First-principles data

crystal & system & functional & remark & ΔE‡ (relative to the separated gas molecule and glass) [eV] & activation barrier ΔE‡ referenced to the molecule's most stable precursor state at the bond [eV] \\
\hline
non-crystalline SiO2 of normal mass density from a bond-switching simulation & reaction Si-O + HF → Si-F + H-O of one molecule with one Si-O bond, one typical bond, r = 1.62 Å, θ(Si–O–Si) = 157°, nearest neighbors of attacked Si: 4 O, of leaving O: 2 Si & PBE0-D3(BJ) on r2SCAN+rVV10 geometries & barely checked against measurements; the glass is a bond-switching model; probably about 0.2 eV too low, to judge by coupled cluster on molecules & 1.37 & 1.60 \\